[DFT (r2SCAN)] MgFeRh2 [P4/mmm]: net magnetic moment μ = 1.1 μB/atom
[DFT (r2SCAN)] Cs2ZrW3O12 [C2]: minimum tungsten–oxygen bond distance d_min = 1.79 Å, minimum zirconium–oxygen bond distance d_min = 2.08 Å, minimum cesium–oxygen bond distance d_min = 3.13 Å
[DFT (r2SCAN)] SrPtAl3 [I4mm]: shear elastic modulus = 41.1 GPa, tensile modulus = 105 GPa, Poisson coefficient = 0.28, theoretical density = 5.82 g/cm3, K = 80.2 GPa, universal anisotropy index (5G_V/G_R + K_V/K_R − 6) = 0.26
[hybrid DFT (HSE06)] RbBa2MnCl8 [P-1]: calculated electronic band gap = 1.8 eV
[DFT (r2SCAN)] Mg6VH16 [Fm-3m]: net magnetic moment μ = 0.0 μB/atom
[r2SCAN+rVV10] Ta2NbTe4Se2 [P3m1]: calculated electronic band gap = 0.0 eV
[DFT (r2SCAN)] Fe5Ni [Cmmm]: spectral extent of optical hyperbolicity = 0.00 eV, mean ε2 over 800–2500 nm (interband only, no Drude term) = 27
[DFT (r2SCAN)] eta-carbide-type Mo3Fe3N: number of electrons in occupied 4d states per Mo atom = 5.1, occupied Mo 4d band center relative to the Fermi level = -2.77 eV, number of electrons in occupied 3d states per Fe atom = 6.7, occupied Fe 3d band center relative to the Fermi level = -2.80 eV, number of electrons in occupied 2p states per N atom = 4.0, occupied N 2p band center relative to the Fermi level = -6.52 eV